Simulation summary

Task: estimate the r²SCAN result for F7K2Mn2Rb [I4/mmm] (remark: not the ground state).
Answer: maximum spin magnetic moment on a single atom 4.401 Bohr magnetons

Task: estimate the SOGGA result for the (10-10) surface of NbV5 [P-3m1] (14.8 Å film) (remark: doubtful: it includes the strain energy of another functional's geometry).
Answer: surface energy γ 2.97 J/m²

Task: estimate the r2SCAN+SOC result for AuCuIn [I4/mmm].
Answer: calculated bandgap 0.00 eV

Task: estimate the LDA result for the (110) surface of TiVMoCo [F-43m] (8.4 Å film) (remark: doubtful: it includes the strain energy of another functional's geometry).
Answer: surface energy γ 2.96 J/m²